Calculated properties

Compound & Symmetry & Theory & Total magnetic moment per atom [Bohr magnetons per atom] \\
\hline
Eu5Si2Bi2 & Cmce & PBE+U & 4.02 \\
Mn3Bi2O8 & Cmce & r2SCAN & 0.85 \\